a bilayer of MoSSe (S-Mo-Se from the bottom) on MoSSe (Se-Mo-S from the bottom) sliding from AbA BcB to AbA CaC stacking, under a vertical pressure of 8 GPa, sites lettered from the bottom, anions in capitals | DFT-LDA (remark: not checked against measurements) | shear domain-wall energy per unit length in the FK model: 1.957 eV/nm | EDW (tensile wall, FK model): 3.128 eV/nm | width of a tensile domain wall in the Frenkel–Kontorova model: 3.00 nm
bilayer of H-MoSeTe (Se-Mo-Te from the bottom) on H-MoSeTe (Te-Mo-Se from the bottom) sliding from AbA BcB to AbA CaC stacking, atomic planes listed from the bottom, A/B/C for anions and a/b/c for cations | optB86b-vdW (remark: not checked against measurements; sensitive to the choice of valence shells) | shear domain-wall energy per unit length in the FK model: 0.935 eV/nm | EDW (tensile wall, FK model): 1.488 eV/nm | width of a tensile domain wall in the Frenkel–Kontorova model: 5.54 nm
parallel bilayer of boron phosphide sliding from Ab Bc to Ab Ca stacking, atomic planes listed from the bottom, A/B/C for anions and a/b/c for cations | rev-vdW-DF2 (remark: not checked against measurements) | shear domain-wall energy per unit length in the FK model: 0.762 eV/nm | EDW (tensile wall, FK model): 1.259 eV/nm | width of a tensile domain wall in the Frenkel–Kontorova model: 8.14 nm
bilayer of GaSe-type GaInSe2 (Se-In-Ga-Se from the bottom) on GaSe-type GaInSe2 (Se-Ga-In-Se from the bottom) sliding from AbbA BccB to AbbA CaaC stacking, atomic planes listed from the bottom, A/B/C for anions and a/b/c for cations | r2SCAN+rVV10 (remark: not checked against measurements) | shear domain-wall energy per unit length in the FK model: 0.631 eV/nm | EDW (tensile wall, FK model): 1.042 eV/nm | width of a tensile domain wall in the Frenkel–Kontorova model: 6.89 nm